Computed values

Ni (111) surface by DFT-r2SCAN (remark: on (111)) → DFT-r2SCAN reaction barrier for NH$_3$ dissociation from the adsorbed molecular precursor 1.17 eV, r2SCAN E$_{act}$ for surface dissociation of NH$_3$ (gas-phase initial state) 0.57 eV, r²SCAN co-adsorption energy of adjacent NH$_3$ fragments -0.72 eV, r2SCAN transition-state energy for NH$_3$ dissociation 0.565 eV
CdZnSi2P4 (space group I-4), Fe on Si's site by r2SCAN, against HSE06's band edges → E$_C$ − E$_D$ 1.80 eV, acceptor energy level E$_A$ measured from the top of the valence band 0.74 eV, trap depth of the deepest defect level, relative to the nearest band edge 0.74 eV